Calculated properties

According to a mean-field microkinetic model on r2SCAN+rVV10//rev-vdW-DF2 (worse than guessing on published processes), the Ir(cod)Cp/purge/HCOOH/purge cycle for thermal ALD of Ir on Ir(111) (doses: 10 Pa for 2 s then 100 Pa for 10 s, with 5 s purges, cod: 1,5-cyclooctadiene) (remark: this model missed its lab check; the model has no sink for the precursor's carbon, so any that stays limits growth; no growth of Ir, with solid C favoured; that may be false, as this functional puts deposition too far uphill; not yet steady) has a net Ir growth per cycle at 300 °C of 0.00 atoms/nm².